formula, space group, case, functional, remark, result
Ge, -, "substitutional yttrium, at the measured lattice, charge 0, spin 1/2, about C3v symmetry, nucleus: Ge with 3 Ge at 2.41 to 2.61 Å and 1 Y at 2.69 Å, 3.51 Å from the atom with the most spin, mean of 3 alike", PBEsol on HSE06 geometries, this charge is never the stable one; probably depends on the cell's size; sensitive to the k-mesh; the isotropic part lacks core polarization, isotropic hyperfine coupling A_iso of the ⁷³Ge nucleus -14.6 MHz; ⁷³Ge axial hyperfine parameter b (defined by A∥ = a + 2b) -1.95 MHz
short-circuited Rh(111)/Hf0.5Zr0.5O2(111)/Rh(111) capacitor with the film in the ferroelectric Pca2_1 phase, -, "6 cation planes thick, ordered alloy, fcc Rh strained to fit the film, abrupt single-domain model, polarization counted from cubic fluorite, with 1/2 O added and 1/2 H added for each outermost cation at its top interface, at the bottom electrode", PBEsol with a finer k-mesh on r2SCAN+rVV10 geometries, the same calculation in r2SCAN+rVV10 missed its lab check; includes any change in the interface's bonding, Φ_n(P away from electrode) − Φ_n(P toward electrode) -0.09 eV
"HfO2(-111) (monoclinic, clean surface)", -, "C atom (bonded to 3 H and N; one of 3 alike) of intact adsorbed NMe3, surface concentration Γ = 0.76 nm⁻²", HSE06 ΔSCF on r2SCAN+rVV10 geometries, "its lab check passed, but had no case like this", "C 1s binding energy (referenced to the vacuum level of the adsorbate-free surface, calibrated to one measured line) 291.30 eV"
amorphous InZnO_x (In/Zn = 1/5), -, "Zn atom (with a share of the trapped electrons; neighbours O at 2.01, 2.08 and 2.15 Å; nearest metal In at 2.61 Å; 5.16 Å from the defect) at interstitial H (charge -1; as a hydroxyl; nearest metals Zn at 2.3 Å, Zn at 2.5 Å, Zn at 2.5 Å, Zn at 2.5 Å and In at 2.8 Å)", LAK ΔSCF on r2SCAN geometries, "not checked against measurements; a learned potential made the glass; it may ionize in a larger cell; metals trap two of the electrons, and in HSE06 such forms are almost never as stable as charge +1; includes a lasting rearrangement of the glass; without the cell's charged background, about 0.2 eV higher per unit of positive charge", Zn 2p binding energy relative to the average for zinc in the defect-free film 0.13 eV
C, Fd-3m, "O on C's site, net spin 0 μB at charge +2 and 1 μB at charge +1", hybrid DFT (HSE06), such values missed their lab check, "Franck–Condon energy E_FC in final charge state +2, from the ground-state geometry of initial charge state +1 0.39 eV; S_HR in charge state +2, from the geometry of charge state +1 9.4; effective vibrational quantum ħΩ at charge +2 along the generalized coordinate Q between charge states +2 and +1 41 meV; Franck–Condon energy E_FC in final charge state +1, from the ground-state geometry of initial charge state +2 0.84 eV; S_HR in charge state +1, from the geometry of charge state +2 11; effective vibrational quantum ħΩ at charge +1 along the generalized coordinate Q between charge states +2 and +1 79 meV"
aqueous-phase reaction between HOCl and SiH(SiH3)(OSiH3)2 forming HCl and Si(OH)(SiH3)(OSiH3)2, -, "undissociated species, c = 1 mol/L, pure H2O as implicit solvent only", r2SCAN-D4/SMD//B3LYP-D4, checked against only a few measurements, reaction Gibbs energy Δ_rG at 25 °C -365.2 kJ mol⁻¹
AlN, P63mc, "cleavage through a sheet of C on Al sites in the (10-10) plane, wurtzite structure, 1.62 C per nm² or 1 per 4 primitive cells of the plane, neutral cell, cut between atomic planes 1.79 Å apart, with Al and N outermost on both sides", DFT (r2SCAN), -, largest local moment μ_max for a cleavage gap opened by 2.2 Å without relaxation 0.38 μ_B; largest site magnetic moment with the two halves moved rigidly far apart 0.34 μ_B
am-InGaZnO4, -, "O atom (bonded to 2 In, 1 Ga and 1 Zn; 2.77 Å from the defect) at an O vacancy with one H 2.2 Å away (charge -1; as H on metal; the missing O was bonded to 1 In, 1 Ga and 1 Zn; the metals nearest to the vacant site are In at 1.6 Å, Ga at 1.7 Å, Zn at 2.5 Å, Zn at 2.7 Å and Ga at 3.7 Å)", HSE06 on r2SCAN geometries, "such values missed their lab check; a learned potential made the glass; metals trap two of the electrons, and in HSE06 such forms are almost never as stable as charge +1", oxygen-17 quadrupolar coupling C_Q -3.25 MHz
HfZrO4, Pc, "pair made of a titanium dopant on a hafnium site and a carbon dopant on an oxygen site, +2 charge state, polar o-phase, Hf and Zr ordered on alternate (001) planes, O site with O–Hf = 2.04–2.13 Å (×2) and O–Zr = 2.17 Å (×1)", DFT (r2SCAN), such values missed their lab check, O 1s E_B(defective) − E_B(pristine) in the initial-state picture for an atom 1.6 Å from the defect centre 1.84 eV; O 1s E_B(defective) − E_B(pristine) in the initial-state picture for an atom 1.8 Å from the defect centre 1.60 eV; O 1s E_B(defective) − E_B(pristine) in the initial-state picture for an atom 2.2 Å from the defect centre 0.64 eV; O 1s E_B(defective) − E_B(pristine) in the initial-state picture for an atom 2.5 Å from the defect centre 0.49 eV; O 1s E_B(defective) − E_B(pristine) in the initial-state picture for an atom 3.0 Å from the defect centre 0.31 eV; O 1s E_B(defective) − E_B(pristine) in the initial-state picture for an atom 3.1 Å from the defect centre 0.36 eV
acid hydrolysis of the Ge-Ge bond of GeH(GeH3)(OH)-GeH3 with H3O⁺ in aqueous solution (germanium cluster model), -, "1 M etchant, +3 explicit H2O, direct reaction, no adduct formed", ωB97M-V/SMD//B3LYP-D4, "this method missed its lab check; probably too high, as the hydronium must stay beside the bond; ωB97M-V's barriers for Ge and SiGe are far above those from measured etch rates", Gibbs free energy barrier at 25 °C (largest rise from the reactants or any preceding minimum) 168.7 kJ mol⁻¹; log10 of the Eyring rate constant per bond (s⁻¹) at 25 °C and 1 M etchant -16.8; base-10 logarithm of the second-order rate constant per bond in L/(mol·s) from the Eyring equation at 25 °C and infinite dilution -16.8
PtAl2, Fm-3m, "Br migration by the interstitial mechanism, at rest Br takes a site of Pt and pushes that atom out, at the highest saddle for diffusion in three dimensions, Br next to 6 Al and 2 Pt, host Al displaced off the lattice sites", DFT (r2SCAN), -, Bader charge on Br -0.72 e; bromine atomic volume V from Bader partitioning 21.9 Å^3
Si vacancy near the Si2N2O/Si(001) interface, -, "on the Si side, 5.2 Å from interface 1, site with 4 Si nearest neighbors, Fermi level at the Si valence band maximum, Si reservoir", HISS, one site in one model; a nearby site is lower; a lower state of another sort isn't counted; not checked against measurements, ΔH_f (q = +1) 3.74 eV; ΔH_f (q = -1) 4.97 eV; ΔH_f (q = -2) 6.43 eV
F diffusion toward the bulk at the Si-terminated IrSi(011) surface, -, "axes b < a < c, the most weakly bound atom of an adsorbed layer of 5.1 F atoms/nm² (4 per cell), with the others left on the surface, from its most stable site up to 2.15 Å deep to that 2.15 to 4.3 Å deep", RPBE on rescaled rev-vdW-DF2 geometries, "not checked against measurements; a host atom moved far off its site; a whole plane shifted sideways, so it may depend on the slab's size", overall energy barrier without zero-point correction 1.49 eV
amorphous SiOₓ with x = 1.5 (modelled as Si44O66), -, "reaction Si-O + H2 → Si-H + H-O of one molecule with one Si-O bond, at one 1.6 Å bond picked as typical, with the attacked Si bonded to 4 O, and the leaving O to 2 Si at an angle of 156° to the bond, with the molecule beside it, before it reacts", r2SCAN+rVV10, the glass is a bond-switching model, q_Bader(attacked Si) 3.27 e; Bader charge q(O) of the leaving atom -1.63 e; Bader charge of the molecule-derived attacking H 0.01 e; net Bader charge on the transferring H 0.00 e
Pt2Si, I4/mmm, "in shear on (010) along [100], other stresses relaxed", DFT (r2SCAN), -, true shear stress τ at γ = 1.4% 2.42 GPa; true shear stress τ at γ = 2.4% 4.23 GPa; true shear stress τ at γ = 3% 5.15 GPa; true shear stress τ at γ = 3.5% 6.02 GPa; true shear stress τ at γ = 3.9% 6.64 GPa
clean anatase-TiO2(101) slab, -, "intact adsorbed AlMe2Cl, surface concentration Γ = 0.86 nm⁻²", r2SCAN on r2SCAN+rVV10 geometries, -, vacuum level with the adsorbate relative to that of the adsorbate-free surface 0.29 eV
short-circuited W(110)/Pca2_1-ZrO2(001)/W(110) heterostructure, -, "t = 10 cation planes, W (bcc) strained to film, abrupt, single-domain, P relative to Fm-3m fluorite", RPBE on r2SCAN+rVV10 geometries, the same calculation in r2SCAN+rVV10 missed its lab check; includes any change in the interface's bonding, Φ_n(P away from electrode) − Φ_n(P toward electrode) -0.28 eV
amorphous SiO2 with 1.4 free OH per nm², -, "reaction Si* + 4 Hhfac(g) → Si vacancy holding 4 H + Si(hfac)4(g) at a top Si atom (originally bonded to 4 O), 1.45 nm² cell", rev-vdW-DF2//r2SCAN+rVV10, "r2SCAN+rVV10 missed its lab check on which materials etch; a state may be metastable; another Si also takes a fifth neighbour, which the equation doesn't show; one patch of a glass that a learned potential made; the site is in a strained three-membered ring; the surface is metastable, as it has a lower form", ΔE_rxn per atom removed (overall reaction) -1.13 eV
Ta2N, P-31m, Os on Ta's site, DFT (r2SCAN), -, "Bader charge on Os -0.40 e; Os site moment, m(Os) 0 μ_B; defect relaxation volume -2.4 Å^3; nearest Os–N separation 2.06 angstrom"
isolated Mn adatom on Ag(100), -, -, r2SCAN+rVV10, -, energy change for site exchange with a surface atom -0.222 eV
Si3Ge (P-4m2) with a substitutional Mn concentration of 7.5×10²⁰/cm³ (2.08% of Si lattice sites), -, "ordered alloy, periodic neutral dopants, site beside 2 Si and 2 Ge, undoped r2SCAN lattice, site symmetry mm2, no SOC", DFT (r2SCAN), "not checked against measurements; another form is close in energy, and other methods may prefer it; its carriers are neither clearly free nor bound; the conduction band edge is ill-defined", lowest majority-spin CBM sublevel shift (doped minus undoped) 0.027 eV; fraction of the majority-spin conduction-band-edge spectral weight in the lowest of its split levels 20 %; energy shift upon doping of the second-lowest majority-spin level of the split conduction band minimum 0.095 eV; spectral weight of the second-lowest CBM-derived level (majority spin) 75 %
F⁻-mediated splitting of Si(OH)2F-GeH3 (SiGe model cluster) at its Si–Ge bond under aqueous conditions, -, "associative pathway, 3 additional explicit waters, etchant concentration 1 mol/L", r2SCAN-D4/SMD//B3LYP-D4, this method missed its lab check, "ΔG_RC relative to isolated reactants (T = 25 °C) 0.4 kJ mol⁻¹; ΔG‡(TS1) vs. separated reactants (Si–F formation, 25 °C) 18.8 kJ mol⁻¹; Gibbs free energy at 25 °C of adduct intermediate Int1 referenced to the infinitely separated reactants 0.4 kJ mol⁻¹; relative free energy of TS2 at 25 °C (Si-Ge cleavage, separated reactants taken as zero) 27.8 kJ mol⁻¹; relative free energy of the bond-cleaved second intermediate bearing a new group on its center (25 °C, sum of isolated reactants set to zero) -4.2 kJ mol⁻¹; TS3 free energy referenced to the free reactants (H transfer, 25 °C) -7.3 kJ mol⁻¹"
"4H-SiC(0001), with one OH on each top Si atom", -, "ordered monolayer of the silanetriol C11H26O3Si (O-H* + R-Si(OH)3 → O-Si(OH)2R* + H2O, R = undecyl), 3.49 molecules per nm², 2 per cell", r2SCAN+rVV10 on rev-vdW-DF2 geometries, "this kind of calculation missed its lab check; on the hexagonally stacked one of this polytype's two terraces; such changes were mostly too negative; the silanes aren't cross-linked; the uncoated slab has two close forms, which differ in work function", "ΔΦ (vacuum level shift, no band bending) 0.55 eV"
amorphous InGaO_x (In/Ga = 2/1), -, "In atom (bonded to 4 O; 2.97 Å from the defect) at an O vacancy (charge +2; the missing O was bonded to 4 In; nearest metals In at 2.3 Å, In at 2.4 Å, In at 2.5 Å, In at 2.8 Å and In at 3.0 Å)", LAK on r2SCAN geometries, "such values missed their lab check, which had only other elements; a learned potential made the glass", C_Q(¹¹⁵In) 242 MHz